Calculated properties

With BEEF-vdW, we obtain for Ba4BiAsO8 (Cmmm, no. 65) (on the lattice of Ba4BiSbO8) a theoretical smallest direct gap of 1.537 eV.

Calculations on CaAg2S2 (I41/amd) (on the lattice of SrAg2S2) with DFT-HSE06 yield a theoretical smallest direct gap of 2.979 eV.

With DFT-HSE06, we obtain for Al5P4Sb (R3m) (on the lattice of Al5As4Sb) a theoretical smallest direct gap of 1.260 eV.

Calculations on NbPO5 (P4/nmm) (+0.8% biaxial strain in the (100) plane) with DD-RSH-CAM yield a theoretical smallest direct gap of 7.067 eV.